RPBE gives F migration in bulk fcc Cu (remark: the same calculation in r2SCAN missed its lab check) an energy of F in the substitutional position above its ground-state configuration there of 0.00 eV, a substitutional fluorine–copper vacancy pair energy relative to the most stable fluorine state there of 0.40 eV and a relative stability of the F interstitial (energy above the lowest-energy F state there) of 0.87 eV.